DFT results

Task: estimate the DFT (r2SCAN) result for amorphous La58Ge24Hf18 oxide (remark: a learned potential made the glass).
Answer: dielectric constant κ (static) 20.805